Calculated properties

According to r²SCAN+rVV10, tetragonal Sn2Ni2Sr (P4/nmm) has a second-largest principal plasma energy ħω_p as a fraction of the largest of 1, a solar absorptance of a flat surface of 39 %, a visible light transmittance of a film 10 nm thick of 44 %, a LSPR quality factor −ε′/ε″ (λ = 633 nm) of 0.64, a R at 633 nm of 59 % and a reflectance difference between polarizations at 633 nm of 4 points.
At the r2SCAN meta-GGA level, AlB2-type CrB2 (P6/mmm) shows a magnetic moment of 0.00 Bohr magnetons per atom.
According to r2SCAN meta-GGA, the (010) monoclinic ordered In0.5Ga1.5O3 surface (Cm) has a surface formation energy of 1.60 J/m^2.
At the r²SCAN+D4 level, rhombohedral Sb4Se2S (R-3m) shows a D_calc of 5.72 g/cc, an energy relative to competing phases of 32 meV atom⁻¹ and a total density of states (TDOS) at EF of 0.02 per eV per atom.
According to r²SCAN+rVV10, orthorhombic Cd2HgSe3 (Imm2) (temperature: 300) has a c-axis lattice thermal conductivity at 300 K from the Boltzmann transport equation with r2SCAN of 0.87 W/m·K.
According to HSE06, on the structure from r²SCAN, of the electrons alone, at long wavelengths, Mg2In3CrS8 (R-3m) has a birefringence of 0.074 and a n of 2.399.
At the HSE06 hybrid DFT level, tetragonal URh2O6 (P42/mnm) shows a lattice contribution to the a-axis thermal conductivity at 300 K (HSE06 + BTE) of 28.89 W/m·K, a κL along b at 300 K (BTE, HSE06) of 28.89 W/m·K, a lattice part of the thermal conductivity parallel to c at 300 K (Boltzmann transport theory, HSE06 hybrid DFT) of 34.32 W/m·K, a phonon mean free path at 50% cumulative lattice thermal conductivity at 300 K (BTE, HSE06) of 105.0 nm, a HSE06-BTE average κ_lat at 300 K with no isotope scattering of 30.81 W/m·K and a four-phonon scattering rate normalized to the total rate for heat-carrying phonons at 300 K (BTE at the HSE06 level) of 2.2 %.
At the r2SCAN meta-GGA level, cubic SnSc3B (Pm-3m) shows a magnetic moment of 0.00 Bohr magnetons per atom.